[PET-OMat-S (machine-learned potential)] Ni4SiGe3 (P21/m): Debye temperature from elastic wave velocities = 381.0 K
[LDA] rhombohedral ordered Ga0.75Al0.25Sb (R3m, No. 160), point defect V_Sb⁰ (site 4 of 4), 32 atoms/cell: average outward displacement of the defect's nearest neighbors = -0.417 Å
[GGA-PBE] rock-salt AgCl(110) surface (Fm-3m, No. 225), thickness t = 9.6 Å (remark: doubtful: it includes the strain energy of another functional's geometry): surface formation energy = 0.24 J m-2
[vdW-DF] spinel CdCr2O4 (Fd-3m): max. atomic spin moment ms = 2.856 μ_B
[GGA-PBEsol] CrB, (001) film, about 9 Å thick, with Mo for the outermost Cr: mean NN distance = 1.957 Å, thickness between the outermost atoms = 7.413 Å, substituent–host nearest-neighbor distance in the film = 2.182 Å
[MACE-MPA-0 (machine-learned potential)] L11 CuNi(11-20) surface, thickness t = 7.4 Å: surface formation energy = 2.08 J m-2
[r²SCAN+rVV10] trigonal Al1 As3 In2 (P3m1, No. 156), point defect Si_As (site 5 of 6), 1-in-24 replacement (remark: doubtful: it includes the strain energy of another functional's geometry): energy of substitution = 1.66 eV
[GGA-PBE] kesterite Cu2ZnSnS4: calculated largest eigenvalue gap in the neighborhood of the Fermi level = 0.334 eV, calculated gap between the highest occupied and lowest unoccupied levels = 0.167 eV